Computed values

At the r2SCAN level, IrP2 [P21/c] shows a single-axis rms displacement u$_{rms}$ (Ir, 0 K) of 0.024 Å and a single-axis rms displacement u$_{rms}$ (P, 0 K) of 0.040 Å.
According to r2SCAN+U+rVV10, saltonseaite (K$_3$NaMnCl$_6$) [R$\bar{3}$c, no. 167] has a single-axis rms displacement u$_{rms}$ (K, 0 K) of 0.065 Å, a single-axis rms displacement u$_{rms}$ (Na, 0 K) of 0.075 Å, a single-axis rms displacement u$_{rms}$ (Mn, 0 K) of 0.051 Å and a single-axis rms displacement u$_{rms}$ (Cl, 0 K) of 0.063 Å.
At the r2SCAN+rVV10 level, C$_8$H$_{10}$Mn$_3$N$_8$O$_{10}$ [P2$_1$/c, no. 14] shows a single-axis rms displacement u$_{rms}$ (Mn, 0 K) of 0.050 Å, a single-axis rms displacement u$_{rms}$ (C, 0 K) of 0.056 Å, a single-axis rms displacement u$_{rms}$ (O, 0 K) of 0.069 Å, a single-axis rms displacement u$_{rms}$ (N, 0 K) of 0.065 Å and a single-axis rms displacement u$_{rms}$ (H, 0 K) of 0.151 Å.
According to r2SCAN, elpasolite Cs2NaBiF6 [No. 225] has a single-axis rms displacement u$_{rms}$ (Cs, 0 K) of 0.047 Å, a single-axis rms displacement u$_{rms}$ (Na, 0 K) of 0.064 Å, a single-axis rms displacement u$_{rms}$ (Bi, 0 K) of 0.034 Å and a single-axis rms displacement u$_{rms}$ (F, 0 K) of 0.081 Å.
At the r2SCAN+rVV10 level, CsBi$_2$CuS$_4$ [Cmc2$_1$, no. 36] shows a single-axis rms displacement u$_{rms}$ (Cs, 0 K) of 0.046 Å, a single-axis rms displacement u$_{rms}$ (Bi, 0 K) of 0.038 Å, a single-axis rms displacement u$_{rms}$ (Cu, 0 K) of 0.056 Å and a single-axis rms displacement u$_{rms}$ (S, 0 K) of 0.058 Å.
According to r2SCAN, La$_3$YO$_6$ [Ia$\bar{3}$, no. 206] has a single-axis rms displacement u$_{rms}$ (La, 0 K) of 0.032 Å, a single-axis rms displacement u$_{rms}$ (Y, 0 K) of 0.036 Å and a single-axis rms displacement u$_{rms}$ (O, 0 K) of 0.059 Å.
At the r2SCAN level, RbCo2Se3 [Cmcm] shows a single-axis rms displacement u$_{rms}$ (Rb, 0 K) of 0.061 Å, a single-axis rms displacement u$_{rms}$ (Co, 0 K) of 0.048 Å and a single-axis rms displacement u$_{rms}$ (Se, 0 K) of 0.051 Å.
According to r2SCAN, YCuIn [P$\bar{6}$2m, no. 189] has a single-axis rms displacement u$_{rms}$ (Y, 0 K) of 0.040 Å, a single-axis rms displacement u$_{rms}$ (Cu, 0 K) of 0.047 Å and a single-axis rms displacement u$_{rms}$ (In, 0 K) of 0.039 Å.
According to r2SCAN+rVV10, thallium tetrachloroaurate [C2/c, no. 15] has a single-axis rms displacement u$_{rms}$ (Tl, 0 K) of 0.050 Å, a single-axis rms displacement u$_{rms}$ (Au, 0 K) of 0.040 Å and a single-axis rms displacement u$_{rms}$ (Cl, 0 K) of 0.065 Å.
At the r2SCAN level, TbWB$_4$ [Pbam, no. 55] shows a single-axis rms displacement u$_{rms}$ (Tb, 0 K) of 0.028 Å, a single-axis rms displacement u$_{rms}$ (W, 0 K) of 0.024 Å and a single-axis rms displacement u$_{rms}$ (B, 0 K) of 0.052 Å.
According to r2SCAN+rVV10, pseudocubic cadmium indium selenide has a single-axis rms displacement u$_{rms}$ (Cd, 0 K) of 0.047 Å, a single-axis rms displacement u$_{rms}$ (In, 0 K) of 0.043 Å and a single-axis rms displacement u$_{rms}$ (Se, 0 K) of 0.046 Å.
At the r2SCAN level, Ag$_2$Ga$_2$SeS$_3$ [C2, no. 5] shows a single-axis rms displacement u$_{rms}$ (Ag, 0 K) of 0.055 Å, a single-axis rms displacement u$_{rms}$ (Ga, 0 K) of 0.045 Å, a single-axis rms displacement u$_{rms}$ (Se, 0 K) of 0.045 Å and a single-axis rms displacement u$_{rms}$ (S, 0 K) of 0.053 Å.
According to r2SCAN+rVV10, Ag$_3$NbTe$_2$S$_2$ [Cmm2, no. 35] has a single-axis rms displacement u$_{rms}$ (Ag, 0 K) of 0.051 Å, a single-axis rms displacement u$_{rms}$ (Nb, 0 K) of 0.037 Å, a single-axis rms displacement u$_{rms}$ (Te, 0 K) of 0.043 Å and a single-axis rms displacement u$_{rms}$ (S, 0 K) of 0.054 Å.
At the r2SCAN level, YbCdPb [P$\bar{6}$2m, no. 189] shows a single-axis rms displacement u$_{rms}$ (Yb, 0 K) of 0.041 Å, a single-axis rms displacement u$_{rms}$ (Cd, 0 K) of 0.047 Å and a single-axis rms displacement u$_{rms}$ (Pb, 0 K) of 0.037 Å.
At the r2SCAN level, Li3CuO3 [P42/mnm] shows a single-axis rms displacement u$_{rms}$ (Li, 0 K) of 0.084 Å, a single-axis rms displacement u$_{rms}$ (Cu, 0 K) of 0.039 Å and a single-axis rms displacement u$_{rms}$ (O, 0 K) of 0.056 Å.
At the r2SCAN level, Ba$_3$In(BO$_3$)$_3$ [R$\bar{3}$, no. 148] shows a single-axis rms displacement u$_{rms}$ (Ba, 0 K) of 0.036 Å, a single-axis rms displacement u$_{rms}$ (In, 0 K) of 0.033 Å, a single-axis rms displacement u$_{rms}$ (B, 0 K) of 0.053 Å and a single-axis rms displacement u$_{rms}$ (O, 0 K) of 0.060 Å.
At the r2SCAN level, copper(III) oxide [Fdd2, no. 43] shows a single-axis rms displacement u$_{rms}$ (Cu, 0 K) of 0.037 Å and a single-axis rms displacement u$_{rms}$ (O, 0 K) of 0.053 Å.
At the r2SCAN level, Pb$_2$(C$_2$O$_4$)Cl$_2$ [C2/m, no. 12] shows a single-axis rms displacement u$_{rms}$ (Pb, 0 K) of 0.040 Å, a single-axis rms displacement u$_{rms}$ (C, 0 K) of 0.056 Å, a single-axis rms displacement u$_{rms}$ (O, 0 K) of 0.065 Å and a single-axis rms displacement u$_{rms}$ (Cl, 0 K) of 0.064 Å.
At the r2SCAN level, ZrAu$_3$ [Pmmn, no. 59] shows a single-axis rms displacement u$_{rms}$ (Zr, 0 K) of 0.037 Å and a single-axis rms displacement u$_{rms}$ (Au, 0 K) of 0.033 Å.
At the r2SCAN+rVV10 level, thallium(I) trithiocarbonate [C2/c, no. 15] shows a single-axis rms displacement u$_{rms}$ (Tl, 0 K) of 0.049 Å, a single-axis rms displacement u$_{rms}$ (C, 0 K) of 0.062 Å and a single-axis rms displacement u$_{rms}$ (S, 0 K) of 0.064 Å.
At the r2SCAN level, Cu$_7$Si [Fm$\bar{3}$m, no. 225] shows a single-axis rms displacement u$_{rms}$ (Cu, 0 K) of 0.043 Å and a single-axis rms displacement u$_{rms}$ (Si, 0 K) of 0.052 Å.
According to r2SCAN, SrCaGa$_4$O$_8$ [Imm2, no. 44] has a single-axis rms displacement u$_{rms}$ (Sr, 0 K) of 0.048 Å, a single-axis rms displacement u$_{rms}$ (Ca, 0 K) of 0.049 Å, a single-axis rms displacement u$_{rms}$ (Ga, 0 K) of 0.038 Å and a single-axis rms displacement u$_{rms}$ (O, 0 K) of 0.061 Å.
At the r2SCAN level, CaRhRuO$_6$ [P$\bar{3}$1c, no. 163] shows a single-axis rms displacement u$_{rms}$ (Ca, 0 K) of 0.051 Å, a single-axis rms displacement u$_{rms}$ (Rh, 0 K) of 0.034 Å, a single-axis rms displacement u$_{rms}$ (Ru, 0 K) of 0.034 Å and a single-axis rms displacement u$_{rms}$ (O, 0 K) of 0.058 Å.
According to r2SCAN, YSb$_3$O$_9$ [P2$_1$/m, no. 11] has a single-axis rms displacement u$_{rms}$ (Y, 0 K) of 0.034 Å, a single-axis rms displacement u$_{rms}$ (Sb, 0 K) of 0.028 Å and a single-axis rms displacement u$_{rms}$ (O, 0 K) of 0.054 Å.